| compound | symmetry | case | method | result |
|---|---|---|---|---|
| tetragonal Pd₉Mn₂Nb | P4/mmm, no. 123 | - | r2SCAN meta-GGA | formation energy from the elements -0.41 eV/atom |
| G-lanthanum disilicate | - | point defect Naᵢ | r2SCAN meta-GGA | E_b of one added Na atom -1.02 eV; insertion voltage V_ins (one Na atom added) -1.02 V; volume occupied by a single inserted Na atom 5.9 Å³; Na-induced change in net cell magnetic moment (one atom added) 1 Bohr magnetons |